Simulation summary

| Formula | System | Functional | Remark | Result |
|---|---|---|---|---|
| CCHCHC* dissociation to 2 CHC* on Ir(100) | - | optB88-vdW//rev-vdW-DF2 | the same calculation in rev-vdW-DF2 missed its lab check | activation barrier from the adsorbed reactant 1.29 eV |
| dissociation step *Rh(CH₂CHCH₂)₂ → *Rh(CH₂CHCH₂) + *CH₂CHCH₂ on the (100) facet of Rh | - | r2SCAN+rVV10//rev-vdW-DF2 | the same calculation in rev-vdW-DF2 missed its lab check | activation barrier from the adsorbed reactant 0.33 eV |
| SiH₂Cl₂* → SiHCl₂* + H* on Ni/Si-terminated NiSi(111) with 1.7 preadsorbed CH₂CHCH₂ per nm² | 1.16 nm² cell | r2SCAN+rVV10//rev-vdW-DF2 | the same calculation in rev-vdW-DF2 missed its lab check on clean surfaces' barriers; the saddle is mainly another motion than the bond's breaking | activation barrier from the adsorbed reactant 0.09 eV; reverse activation barrier from the separately adsorbed products 1.57 eV; energy of the transition state relative to the gas-phase reactant -0.35 eV; energy of the transition state less that on the clean surface, both relative to the gas -0.09 eV |
| bond cleavage in adsorbed SiH₃Br yielding SiH₂Br* + H* on the Mo/Si termination of tetragonal MoSi₂(110) | - | RPBE//rev-vdW-DF2 | it probably has a faster way to split; the saddle is mainly another motion than the bond's breaking; further bonds break past the saddle | activation barrier from the adsorbed reactant 0.55 eV; energy of the transition state relative to the gas-phase reactant -0.32 eV |
| the reaction Ru(acac)3* → Ru(CH3C(O)CHC(CH2)O)(acac)2* + H* on Ru(10-15) precovered with 10.6 B per nm² | 1.69 nm² cell, acac: acetylacetonate | r2SCAN+rVV10//rev-vdW-DF2 | the same calculation in rev-vdW-DF2 missed its lab check on clean surfaces' barriers; the surface itself rearranges; the program warned about an electronic state; the search may have missed a lower arrangement of the layer | activation barrier from the adsorbed reactant 0.44 eV |
| dissociation of adsorbed SiH₃N(CH₃)₂ into adsorbed N(CH₃)₂ and SiH₃ on the Co/Si-terminated CoSi(100) surface bearing 3.4 CO per nm² | 1.17 nm² cell | r2SCAN+rVV10//rev-vdW-DF2 | the same calculation in rev-vdW-DF2 missed its lab check on clean surfaces' barriers; an adsorbed state may be short-lived; it may split as it lands; the energy of spin polarization is rev-vdW-DF2's; only an estimate, as no saddle converged; the slab's lower magnetic state isn't used | activation barrier from the adsorbed reactant 1.31 eV |
| reaction Mo(C6H6)(CO)3* → Mo(cyclo[CCHCHCHCHCH])(CO)3* + H* on Mo(110) precovered with 11.4 H per nm² | 1.75 nm² cell | r2SCAN+rVV10//rev-vdW-DF2 | the same calculation in rev-vdW-DF2 missed its lab check on clean surfaces' barriers; the barrier may be too high, as the path starts above the reactants' lowest state | activation barrier from the adsorbed reactant 2.58 eV; energy of the transition state relative to the gas-phase reactant -2.51 eV |
| the reaction Ru(tmm)(CO)3* → Ru(CO)3* + tmm* on Al-terminated RuAl(100) precovered with 3.1 CH3CH(CH2)CH3 per nm² | 1.61 nm² cell, tmm: trimethylenemethane | optB88-vdW//rev-vdW-DF2 | the same calculation in rev-vdW-DF2 missed its lab check on clean surfaces' barriers; only an estimate, as no saddle converged | activation barrier from the adsorbed reactant 2.89 eV; energy of the transition state relative to the gas-phase reactant 1.52 eV |
| surface reaction Ti(CH₃)Cl₃(ad) → Ti(CH₂)Cl₃(ad) + H(ad) on the Si termination of C54-TiSi₂(111) in the presence of 5.9 preadsorbed I atoms per nm² | 1.36 nm² cell | optB88-vdW//rev-vdW-DF2 | the same calculation in rev-vdW-DF2 missed its lab check on clean surfaces' barriers; an adsorbed state may be short-lived; the layer has a lower arrangement that the search missed; the surface itself rearranges | activation barrier from the adsorbed reactant 1.94 eV |
| reaction Al(N(CH3)2)(acac)* → Al(N(CH3)2)* + acac* on Al-terminated NiAl(100) | acac: acetylacetonate | rev-vdW-DF2 | this method missed its lab check | activation barrier from the adsorbed reactant 0.99 eV |
| dissociation of adsorbed AlI₃ into adsorbed AlI₂ and I on Al/Ir-terminated IrAl(110) with 9.8 preadsorbed F atoms per nm² | 1.02 nm² cell | rev-vdW-DF2 | this method missed its lab check on clean surfaces' barriers; the surface itself rearranges; the layer rearranges into a higher form than its reference, and a lower one may exist; an adsorbate has partly split; it may split as it lands; a ligand has nearly left the adsorbed molecule; the layer has a lower arrangement that the search missed; the barrier may be too high, as the path starts above the reactants' lowest state; the saddle has no imaginary mode on a rigid slab; the search may have missed a lower arrangement of the layer; may include a further rebuilding of the surface | activation barrier from the adsorbed reactant 0.42 eV |
| Mo₃Si(110) surface reaction Si₂H₆* → SiH₃SiH₂* + H* (Si-terminated slab, 8.9 at./nm² of preadsorbed Si) | 1.35 nm² cell | optB88-vdW//rev-vdW-DF2 | the same calculation in rev-vdW-DF2 missed its lab check on clean surfaces' barriers | activation barrier from the adsorbed reactant 0.62 eV; reverse activation barrier from the separately adsorbed products 1.47 eV; energy of the transition state relative to the gas-phase reactant 0.07 eV |
| reaction TaH(NH3)Cp2* → TaH(NH2)Cp2* + H* on N-terminated ε-TaN(10-11) | - | RPBE//rev-vdW-DF2 | an adsorbate's ring lies on the surface, and has nearly left its metal | activation barrier from the adsorbed reactant 0.55 eV |
| elementary step SiH₂I₂* → SiHI₂* + H* on the F-precovered (10.1 per nm²) Si-terminated RhSi(011) surface of MnP type, axes b < a < c | 1.58 nm² cell | optB88-vdW//rev-vdW-DF2 | the same calculation in rev-vdW-DF2 missed its lab check on clean surfaces' barriers; the surface itself rearranges; the layer rearranges into a lower form than its reference; the layer has a lower arrangement that the search missed; the barrier may be too high, as the path starts above the reactants' lowest state; counts from the reactant's rearranged layer; the top may be too high, as its layer is in a higher form than the reactant's; may include a further rebuilding of the surface | activation barrier from the adsorbed reactant 2.09 eV |
| surface reaction CH₃CNCH_ads → CH₂CNCH_ads + H_ads on CoSi₂(110), Co/Si termination | - | r2SCAN+rVV10//rev-vdW-DF2 | the same calculation in rev-vdW-DF2 missed its lab check | activation barrier from the adsorbed reactant 0.66 eV |
| the reaction Al(CH3CH(CH2)CH3)2(hfac)* → Al(CH3CH(CH2)CH3)(hfac)* + CH3CH(CH2)CH3* on Al/Cu-terminated η2-CuAl(001) (axes b < c < a) | hfac: hexafluoroacetylacetonate | RPBE//rev-vdW-DF2 | an earlier saddle may be higher | activation barrier from the adsorbed reactant 0.22 eV; energy of the transition state relative to the gas-phase reactant -0.34 eV |
| surface reaction SiCl₃_ads → SiCl₂_ads + Cl_ads on Ti₅Si₃(0001), Si/Ti termination | - | rev-vdW-DF2 | this method missed its lab check; the program warned about an electronic state; the barrier may be too low, as DFT didn't follow the whole path | activation barrier from the adsorbed reactant 0.63 eV |
| reaction Ni(CH2CHCH2)(Cp)* → Ni(CH2CHCH)(Cp)* + H* on Ni-terminated δ-Ni2Si(100) (axes b < a < c) precovered with 7.6 H per nm² | 1.05 nm² cell | RPBE//rev-vdW-DF2 | the layer rearranges into a higher form than its reference, and a lower one may exist; an adsorbate's ring lies on the surface, and has nearly left its metal; the barrier may be too high, as the path starts above the reactants' lowest state; the reactant is unbound in this method, so this means little | activation barrier from the adsorbed reactant 1.10 eV |
| reaction Ti(N(CH3)2)2Cl2* → Ti(CH3NCH2)(N(CH3)2)Cl2* + H* on Al-terminated γ-TiAl(110) precovered with 7.3 Cl per nm² | 1.37 nm² cell | RPBE//rev-vdW-DF2 | the surface itself rearranges; the layer rearranges into a lower form than its reference; the layer has a lower arrangement that the search missed; the barrier may be too high, as the path starts above the reactants' lowest state; counts from the reactant's rearranged layer; the top may be too high, as its layer is in a higher form than the reactant's; the search may have missed a lower arrangement of the layer; may include a further rebuilding of the surface; the layer is metastable; the barrier may be too low, as DFT didn't follow the whole path; the reactant is unbound in this method, so this means little | activation barrier from the adsorbed reactant 2.76 eV |
| reaction Cu(Me-amd)* → Cu(CH3NC(CH3)NCH2)* + H* on Al-terminated θ-CuAl2(001) precovered with 21.9 Cu per nm² | 1.46 nm² cell, Me-amd: N,N'-dimethylacetamidinate | rev-vdW-DF2 | this method missed its lab check on clean surfaces' barriers; the surface itself rearranges; the layer rearranges into a lower form than its reference; an adsorbed state may be short-lived; the layer has a lower arrangement that the search missed; counts from the reactant's rearranged layer; the top may be too high, as its layer is in a higher form than the reactant's; the layer is metastable | activation barrier from the adsorbed reactant 1.39 eV |
| Al(N(CH₃)₂)(C₂H₅)* ⟶ Al(C₂H₅)* + N(CH₃)₂* over the Al termination of D023-type ZrAl₃(110) | - | optB88-vdW//rev-vdW-DF2 | the same calculation in rev-vdW-DF2 missed its lab check | activation barrier from the adsorbed reactant 0.73 eV |
| the reaction SiH2I2* → SiHI2* + H* on Si-terminated tetragonal WSi2(112) precovered with 12.9 O per nm² | 1.24 nm² cell | r2SCAN+rVV10//rev-vdW-DF2 | the same calculation in rev-vdW-DF2 missed its lab check on clean surfaces' barriers; the surface itself rearranges; it may split as it lands; may include a further rebuilding of the surface | activation barrier from the adsorbed reactant 1.30 eV |
| F atom transfer from adsorbed SiFCH₃ to the Si-terminated Mo₅Si₃(110) surface, leaving SiCH₃* | - | r2SCAN+rVV10//rev-vdW-DF2 | the same calculation in rev-vdW-DF2 missed its lab check | activation barrier from the adsorbed reactant 0.81 eV |
| reaction Ti(CH3)Cp2* → Ti(CH3)(Cp)* + (Cp)* on N/Ti-terminated TiN(100) | - | rev-vdW-DF2 | this method missed its lab check | activation barrier from the adsorbed reactant 0.17 eV |
| NiN* + * → Ni* + N* on Al-terminated Ni₂Al₃(101̄1), with * a surface site | - | optB88-vdW//rev-vdW-DF2 | the same calculation in rev-vdW-DF2 missed its lab check; the saddle has no imaginary mode on a rigid slab; the saddle is mainly another motion than the bond's breaking | activation barrier from the adsorbed reactant 0.00 eV |
| the reaction SiH2I2* → SiH2I* + I* on Si-terminated TaSi2(10-12) precovered with 7.9 CH3 per nm² | 1.53 nm² cell | optB88-vdW//rev-vdW-DF2 | the same calculation in rev-vdW-DF2 missed its lab check on clean surfaces' barriers; the surface itself rearranges; an adsorbed state may be short-lived; it may split as it lands; the layer has a lower arrangement that the search missed; a lower path, on which other bonds change too, may exist; the barrier may be too low, as DFT didn't follow the whole path | activation barrier from the adsorbed reactant 2.03 eV |